Computed values

baddeleyite (zirconium dioxide), Ni_{Zr}, charge 0, spin 1, about C1 symmetry, nucleus: Ni with 6 O at 1.86 to 2.18 Å, part of the defect and with the most spin by HSE06 (remark: not checked against measurements; a lower, rearranged state exists) → quadrupole coupling eQVzz/h of ⁶¹Ni -29.9 MHz, field-gradient asymmetry η 0.25